Calculated properties

Within r²SCAN, antipolar Pbca-ZrO$_{2}$ with 3.12% O-site vacancies that are not charge-compensated (clamped to the polar phase's (001) plane at +2% biaxial strain, in its own lowest orientation, Zr32O62 cell) (remark: not checked against measurements) is found to have a ΔE relative to the polar Pca2_1 film of -12.4 meV per formula unit.